Computed values

O vacancy near the SiO2/Si3N4 interface, interface 2, depth 5.2 Å into a-SiO2, 2 silicon neighbors; HISS (remark: one site in one model; a metastable level in HSE06; not converged with the cell's size; the same calculation in HSE06 missed its lab check); (+2/+1) charge transition level above the VBM of amorphous Si3N4 1.61 eV